First-principles data

When the (110) surface of Ag2PbBr4 (C2/m) (12.7 Å film) is calculated with HSE06, the calculated band gap is 3.44 eV.
When Ag substituting for Cu in CuAl2O4 (Fd-3m) (1 in 4) is calculated with GGA-PBEsol, the density of states within about 0.4 eV of the Fermi level is 0.497 states/eV per atom, the spin polarisation near the Fermi level is -56.23 %, the net spin moment of the cell is 3.915 μB and the largest spin moment on one atom is 0.684 μB.
When a (11-20)-cut slab of IrCo2Ni (roughly 8 angstroms thick) is calculated with GGA-PBEsol, the net magnetic moment is 1.17 μB/atom.
When a cobalt-for-molybdenum substitution in scheelite-type SrMoO4 (I41/a) (on 1 of 8 sublattice sites) is calculated with SOGGA, the net spin moment of the cell is 1.002 μB and the largest spin moment on one atom is 0.488 μB.
We ran PBEsol+DMFT on the (0001) surface of Fe3Pt (P63/mmc) (14.9 Å film) and found that its largest lasting moment of a d shell in the paramagnet is 2.536 μB and its largest instantaneous moment of a d shell is 2.785 μB.
When As substituting for P in Zn2PN3 (Cmc21) (1 in 6) is calculated with r²SCAN, the substitution energy is 2.80 eV.
When monoclinic AlBiSe (P21/m) is calculated with rVV10, the shear modulus (Hill average) is 10.80 GPa, the Young's modulus (Hill average) is 27.51 GPa and the Poisson's ratio (Hill average) is 0.274.
We ran HSE06 on a (010)-oriented monoclinic Ag2GaS3 surface (Cc) (6.0 Å slab) and found that its calculated band gap is 0.00 eV.